First-principles data

Task: estimate the DFT-PBEsol result for a (11$\bar{2}$0) slab of ordered Ga$_{0.5}$Al$_{0.5}$As (P$\bar{3}$m1, no. 164) (9.4 Å film) (remark: doubtful: the cell's symmetry or starting geometry may have kept it from a lower structure).
Answer: surface energy 0.70 J/m²

Q: What does WC give for Ag$_7$In$_3$ (C2/m, no. 12)?
A: The density of states within about 0.2 eV of the Fermi level is 0.275 states/eV per atom.

Task: estimate the r2SCAN+SOC result for platinum incorporated on the iridium sublattice in Ir$_4$InSe$_8$ (I$\bar{4}$m2, no. 119) (1 in 8) (remark: doubtful: it includes the strain energy of another functional's geometry).
Answer: substitution energy -0.37 eV

Q: What does DFT-PBEsol give for U$_2$Ni$_3$Al (P6$_3$/mmc, no. 194)?
A: The volume is 14.6 Å³ per atom.

Task: estimate the hybrid DFT (HSE06) result for a (11$\bar{2}$0) slab of NbPtGe (P$\bar{6}$m2, no. 187) (8.6 Å film) (remark: doubtful).
Answer: work function 4.57 eV

Task: estimate the hybrid DFT (HSE06) result for nickel incorporated on the gold sublattice in AuCu$_2$SbS$_4$ (I$\bar{4}$2m, no. 121) (1 in 4).
Answer: calculated gap between filled and empty levels 0.000 eV

Task: estimate the AM05 result for tungsten incorporated on the niobium sublattice (site 1 of 2) in NbMo$_3$N$_4$ (P3m1, no. 156) (25% W).
Answer: density of states within about 0.4 eV of the Fermi level 0.378 states/eV per atom

Q: What does rev-vdW-DF2+SOC give for lanthanum incorporated on the neptunium sublattice in NpAl$_3$ (Pm$\bar{3}$m, no. 221) (1 in 8) (remark: doubtful: the moment doesn't fit the electron count, so bands are partly filled on this k-mesh)?
A: The net spin moment of the cell is 4.119 μB, the largest spin moment on one atom is 3.378 μB and the largest orbital moment on one atom, in size is 2.615 μB.